1. TaAs (tantalum arsenide) (I4_1md), 300 K: r2SCAN (remark: metallic, and in good metals electrons carry most of the heat; the lattice part leaves out scattering by electrons, so may be too high) lattice contribution to the thermal conductivity parallel to a 37 W m⁻¹ K⁻¹, κL along b 37 W m⁻¹ K⁻¹, κL along c 24 W m⁻¹ K⁻¹
2. low-temperature germanium disulfide (Fdd2), 600 K: r2SCAN+rVV10 lattice contribution to the thermal conductivity parallel to a 0.77 W m⁻¹ K⁻¹, κL along b 0.66 W m⁻¹ K⁻¹, κL along c 0.36 W m⁻¹ K⁻¹
3. SSe3Zn4 (P-43m), 300 K: r2SCAN lattice thermal conductivity 17 W m⁻¹ K⁻¹, isotopically pure lattice thermal conductivity 18 W m⁻¹ K⁻¹, lattice thermal conductivity κL for 100 nm grains 6.5 W m⁻¹ K⁻¹, thermal diffusivity of the lattice 9.6 mm²/s, CV/V 1.77 MJ/(m³ K), heat-capacity-weighted relative anharmonic linewidth (% of phonon frequency) 1.3
4. Ba2GaSnAs (P21/m), at 300 K: r2SCAN+rVV10 lattice contribution to the thermal conductivity parallel to a 1.1 W m⁻¹ K⁻¹, κL along b 2.9 W m⁻¹ K⁻¹, κL along c 1.2 W m⁻¹ K⁻¹
5. Ca5FeO6 (C2/m), 600 K: r2SCAN+U lattice thermal conductivity 3.2 W m⁻¹ K⁻¹, isotopically pure lattice thermal conductivity 3.2 W m⁻¹ K⁻¹, lattice thermal conductivity κL for 100 nm grains 2.5 W m⁻¹ K⁻¹, thermal diffusivity of the lattice 1.1 mm²/s, CV/V 3.01 MJ/(m³ K), heat-capacity-weighted relative anharmonic linewidth (% of phonon frequency) 7.3
6. CeCsCuS3 (Cmcm), 600 K: r2SCAN+rVV10 lattice contribution to the thermal conductivity parallel to a 1.5 W m⁻¹ K⁻¹, κL along b 0.56 W m⁻¹ K⁻¹, κL along c 1.3 W m⁻¹ K⁻¹
7. CuGeNO (Pmc2_1), 300 K: r2SCAN lattice thermal conductivity 25 W m⁻¹ K⁻¹, isotopically pure lattice thermal conductivity 26 W m⁻¹ K⁻¹, lattice thermal conductivity κL for 100 nm grains 13 W m⁻¹ K⁻¹, thermal diffusivity of the lattice 11 mm²/s, CV/V 2.29 MJ/(m³ K), heat-capacity-weighted relative anharmonic linewidth (% of phonon frequency) 0.90
8. InO8P2Y (I-4m2), 300 K: r2SCAN lattice thermal conductivity 7.1 W m⁻¹ K⁻¹, isotopically pure lattice thermal conductivity 7.1 W m⁻¹ K⁻¹, lattice thermal conductivity κL for 100 nm grains 5.1 W m⁻¹ K⁻¹, thermal diffusivity of the lattice 3.0 mm²/s, CV/V 2.39 MJ/(m³ K), heat-capacity-weighted relative anharmonic linewidth (% of phonon frequency) 1.6